Calculated properties

compound; system; method; remark; result
diamond cubic silicon; C substitutional paired with a F interstitial defect, charge +1, C1 but nearly Cs symmetry, local vibrational mode: the highest of 4, mainly a stretch of Si-C; r2SCAN; -; "harmonic wavenumber 675 cm-1; harmonic wavenumber (64-site cell, one k-point) 657 cm-1; harmonic wavenumber (¹³C in place of ¹²C at the defect's C) 653 cm-1; harmonic wavenumber (³⁰Si in place of ²⁸Si at a Si 1.73 Å from the defect's F) 672 cm-1"
amorphous SiO2 surface carrying 4.1 × 10¹⁴ OH/cm²; band of the antisymmetric C-H stretch of CH3 bonded to N (4 modes per cell) at the reacting site after the step O-H* + O-Hf(NEtMe)3* → (O)2Hf(NEtMe)2* + HNEtMe (earlier: Hf(NEtMe)4 binds at O-H and loses NEtMe as HNEtMe), cell area 1.5 nm²; PBEsol; "such values missed their lab check in r2SCAN+rVV10; one small patch, and a learned potential made the glass; the product may have lower forms"; harmonic wavenumber (intensity-weighted mean) 2944 cm-1